DFT results

We ran r2SCAN with HSE06 band edges on Cu on Zr's site in HfZrO4 (space group P21) (an ordered alloy, with the pure elements as reservoirs) (remark: not checked against measurements) and found that its defect formation energy E^f for a mid-gap Fermi level is 9.25 eV and its q minimizing the formation energy E_f(q) at E_F = E_g/2 above the VBM is -2 e. When B on the Ge site (B_Ge) in alpha-GeTe (space group R3m) (chemical potentials referenced to the elemental phases) is calculated with HSE (remark: not checked against measurements), the defect formation energy E^f for a mid-gap Fermi level is 2.38 eV, the q minimizing the formation energy E_f(q) at E_F = E_g/2 above the VBM is 1 e, the E_f(q = +1, E_F = E_VBM) is 2.02 eV, the E_f(q = 0, E_F = E_VBM) is 2.45 eV and the E_f(q = -1, E_F = E_VBM) is 3.14 eV. We ran rev-vdW-DF2 with HSE06 band edges on an interstitial Pt atom (Pt_i) in monoclinic ZrO2 (space group P21/c) (chemical potentials referenced to the elemental phases) (remark: a lower state may be missing; not checked against measurements) and found that its defect formation energy E^f for a mid-gap Fermi level is 3.69 eV and its q minimizing the formation energy E_f(q) at E_F = E_g/2 above the VBM is 2 e. We ran HSE on Pt on the Ge site (Pt_Ge) in zinc-blende Ge0.5Si0.5 (chemical potentials referenced to the elemental phases) (remark: a hybrid suits this metal reservoir poorly; not checked against measurements) and found that its defect formation energy E^f for a mid-gap Fermi level is 0.23 eV, its q minimizing the formation energy E_f(q) at E_F = E_g/2 above the VBM is 0.00 e, its E_f(q = +1, E_F = E_VBM) is 0.11 eV, its E_f(q = 0, E_F = E_VBM) is 0.23 eV, its E_f(q = -1, E_F = E_VBM) is 0.88 eV and its E_f(q = -2, E_F = E_VBM) is 1.91 eV.